## monoclinic cesium diuranate [C2/m, #12]
r²SCAN+U results
total magnetic moment per atom: 0.00 μ_B/atom

## Ni2Fe3GaO8 [R3m]
r²SCAN+U results
density: 5.43 g/cm3
energy relative to the most stable decomposition products: 80 meV per atom

## trigonal La2NiSnS6 [P-3m1, #164]
r²SCAN+rVV10 results
formation energy: -1.20 eV per atom

## monoclinic InThMo2N5 [Pm, #6]
r²SCAN results
total magnetic moment per atom: 0.00 μ_B/atom

## ZrV2S5 [C2/m]
r²SCAN+rVV10 results
maximum on-site magnetic moment: 1.74 Bohr magnetons
magnetization: 0.00 T
FM stabilisation energy against the most favourable competing order: -17 meV per magnetic atom

## orthorhombic ZrSnO4 [Cmmm, #65]
HSE results
calculated band gap: 3.89 eV

## rhombohedral Cr2NiIn [R-3m, #166]
r²SCAN results
volume per atom: 14.7 Å^3/atom

## monoclinic Ba2AgC [C2/m, #12]
r²SCAN results
formation energy: -0.13 eV per atom

## triclinic NiBBi [P-1, #2]
r²SCAN+rVV10 results
density: 8.74 g/cm3
energy relative to the most stable decomposition products: 61 meV per atom
cohesive energy of the solid: 4.70 eV per atom
electronic DOS g(EF): 0.28 per eV per atom

## trigonal Co3RhBi4 [P-3m1, #164], double counting: fixed, bands: r2scan, kelvin: 600
r²SCAN+DMFT at 600 K with a fixed double counting results
magnetic-ion share of the DMFT DOS at the gap edge where that share is smaller (0 if gapless or if a wide band sets the gap): 0.00 %

## LiMn2F9 [P321]
HSE results
calculated smallest direct band-gap energy Eg,dir: 5.19 eV
density: 3.16 g/cm3
energy relative to the most stable decomposition products: -22 meV per atom

## cubic tantalum monoxide [Pm-3m, #221]
r²SCAN+rVV10 results
density: 13.26 g/cm3
cohesive energy of the solid: 7.80 eV per atom
electronic DOS g(EF): 0.266 per eV per atom